Calculated properties

At the r2SCAN level, an N dangling bond (backed by two Si) with S in place of the N near the interface of SiO2 on Si3N4 (within non-crystalline Si3N4, 6.0 Å from interface no. 2) (remark: one site in one model; not checked against measurements) shows a passivation reaction energy (negative if exothermic) exchanging atoms with orthorhombic S8 and N2 molecules (Fermi level at mid-gap of amorphous Si3N4) of 0.32 eV.
At the r2SCAN level, an N dangling bond (backed by three Ga) with S in place of the N near the interface of Al2O3 on Al0.25Ga0.75N(0001) (1.2 Å into the Al0.25Ga0.75N from interface 2, the N face, (000-1), of Al0.25Ga0.75N against Al2O3) (remark: one site in one model; not checked against measurements) shows a passivation reaction energy (negative if exothermic) exchanging atoms with orthorhombic S8 and N2 molecules (Fermi level at mid-gap of Al0.25Ga0.75N) of -1.65 eV.